DFT-PBE predicts that monoclinic W3GeSi5 (Cm) (under +1.5% shear between [001] and [010]) has a mean distance to the closest neighbouring atom of 2.610 Å, a d_min(Si–first shell) of 2.600 Å and a largest Si–ligand distance in the first coordination shell of 2.707 Å.
MACE-MPA-0 (machine-learned potential) gives ScGaAl2O6 (Cm) a bulk modulus of 163 GPa.